Computed values

SrSiO3 in Pm-3m | r2SCAN meta-GGA | E_form -2.99 eV/atom [experiment: SrSiO3 (C2/c): formation enthalpy -1633.9 kJ/mol (298 K)]
Mg2NbNi2As3 in Imm2 | r2SCAN meta-GGA | E_form -0.52 eV/atom
CdF in I4/mmm | HSE06 hybrid DFT | E_form -1.62 eV/atom
Cr3VO6 in R3 | r2SCAN+U | E_form -2.40 eV/atom
Ce3In in Pm-3m | DFT (PBE) | E_form -0.20 eV/atom
PaCI in P4/nmm | r2SCAN+rVV10 | E_form -0.94 eV/atom
LiRu3Si2 in I4/mmm | DFT (PBEsol) | E_form -0.52 eV/atom
Np3Co2Si4 in C2/m | r2SCAN meta-GGA | E_form -0.58 eV/atom
Yb3TlN in Pm-3m | r2SCAN meta-GGA | E_form -0.96 eV/atom
LuCuSi in P63/mmc | DFT (PBE) | E_form -0.63 eV/atom
KCuSe in P63/mmc | HSE06+D3 | E_form -0.84 eV/atom
K2(SO3F)(HSO4)·2H2O in Pc | r2SCAN+rVV10 | E_form -1.57 eV/atom
CaSn(BO3)2 in R-3 | HSE06 hybrid DFT | E_form -2.50 eV/atom
Tl2Hg3Se4 in Pnma | r2SCAN+rVV10 | E_form -0.32 eV/atom
Rb2PdTeO5 in Imma | r2SCAN meta-GGA | E_form -1.23 eV/atom
ScOs2B2 in Fddd | r2SCAN meta-GGA | E_form -0.45 eV/atom
Zr4Ru in I4/m | r2SCAN meta-GGA | E_form -0.27 eV/atom
KTcN2 in P41212 | r2SCAN+rVV10 | E_form -0.32 eV/atom
CaTiN2 in Pmmn | r2SCAN meta-GGA | E_form -1.64 eV/atom
NaLiBa2F6 in P21/c | r2SCAN meta-GGA | E_form -3.70 eV/atom
Co2NiPt in Imma | r2SCAN meta-GGA | E_form -0.03 eV/atom
Ce2Mn9Fe8 in R-3m | r2SCAN meta-GGA | E_form 0.12 eV/atom
BiZrF7 in P21 | r2SCAN meta-GGA | E_form -3.38 eV/atom
TbMg5 in P6/mmm, ISPIN = 1 | DFT (PBE) | E_form -0.05 eV/atom